r²SCAN+D3(BJ) run on HfZrSe2Te2 in C2/m, -2.4% biaxial strain in the (100) plane, other dimensions held finished: lowest zone-center optical phonon frequency (negative if imaginary) = 66.08 1/cm
PET-OMat-S (machine-learned potential) run on CaPdGa2Pb in I4mm finished: lowest zone-center optical phonon frequency (negative if imaginary) = 51.45 1/cm
MACE-MPA-0 (machine-learned potential) run on In5P2AsBi2 in R3m, on the lattice of In5P2AsSb2 finished: lowest zone-center optical phonon frequency (negative if imaginary) = 15.79 1/cm
HSE run on AlB2-type titanium diboride, -1.5% uniaxial strain along [11-20] finished: lowest zone-center optical phonon frequency (negative if imaginary) = 536.1 1/cm
HSE run on RhIn2 in Cmc21, +3% uniaxial strain along [001], other dimensions held finished: lowest zone-center optical phonon frequency (negative if imaginary) = 38.08 1/cm
HSE run on sodium manganese trichloride in R-3, -1.5% biaxial strain in the (11-20) plane finished: lowest zone-center optical phonon frequency (negative if imaginary) = 85.93 1/cm
MACE-MPA-0 (machine-learned potential) run on Ba3HfZr2O9 in P-3m1 finished: lowest zone-center optical phonon frequency (negative if imaginary) = 82.45 1/cm
WC run on zinc telluride in P6422, +0.75% uniaxial strain along [0001] finished: lowest zone-center optical phonon frequency (negative if imaginary) = 43.70 1/cm